First-principles data

K2SrCdSb2 (Pmc21); r2SCAN+rVV10; calculated minimum direct band gap with spin-orbit coupling 0.55 eV
Ac₂AuP₂O (C2/m); r2SCAN; calculated minimum direct band gap with spin-orbit coupling 0.29 eV
Pb3O2(SO4) (Cmcm); r2SCAN+rVV10; calculated minimum direct band gap with spin-orbit coupling 2.97 eV
AlAsTe (P2₁3); r2SCAN; calculated minimum direct band gap with spin-orbit coupling 1.31 eV